DFT results

a bilayer of H-MoSeTe (Se-Mo-Te from the bottom) in AbA CbC stacking, sites lettered from the bottom, anions in capitals; LDA (remark: not checked against measurements); energy relative to AbA BaB stacking 45.46 meV per unit cell; interlayer spacing between the facing atomic planes 3.330 Å; electrostatic potential step (vacuum above minus below) 1198.6 mV; interlayer shear mode of rigid layers 10.8 cm-1; interlayer breathing mode of rigid layers 23.4 cm-1